DFT results

- bare (101) surface of anatase TiO₂, surface Ti atom (bonded to 5 O, and to O of the adsorbate; 0.8 Å below the adsorbate-free surface's top heavy atom) beside reacted MoOCl4 (split into Cl3MoO (on O and Ti) and Cl (on Ti)), coverage 0.86 per nm²: r2SCAN ΔSCF on r2SCAN+rVV10 geometries (remark: its lab check passed, but had no case like this; its calibration, in a metal, may not carry over; other products may be lower; less sure for a transition metal in a compound) Ti 2p3/2 XPS binding energy referred to the vacuum level of the surface before adsorption and calibrated to a single measured peak 463.26 eV
- CH₂NC adsorbed on the Ni/Si-terminated NiSi(111) surface: rev-vdW-DF2 d(C_ads–Ni_surf), shortest 1.90 angstrom, d(C_ads–Si_surf), shortest 1.90 angstrom, d(N_ads–Si_surf), shortest 1.87 angstrom, longest C-N bond length in the adsorbate 1.46 angstrom, intra-adsorbate C–H bond length 1.10 angstrom
- Ru (ruthenium) in P6₃/mmc, #194, unsupported Ø 0.94 nm nanowire with [21̄1̄0] axial orientation, made, 14 atoms per repeat: RPBE on rescaled r2SCAN geometries (remark: functionals differ widely on its moments; its moments gain little, and may vanish with more k-points) largest atomic moment, m_max 0.00 μ_B
- TaN in P-6m2, WC-type structure, in hydrostatic tension: DFT (PBEsol) (remark: past the first instability in r2SCAN) negative pressure −P at an average linear strain of 12% 58.0 GPa, negative pressure −P at an average linear strain of 14% 59.3 GPa, negative pressure −P at an average linear strain of 16% 59.5 GPa, negative pressure −P at an average linear strain of 18% 58.8 GPa, negative pressure −P at an average linear strain of 20% 57.5 GPa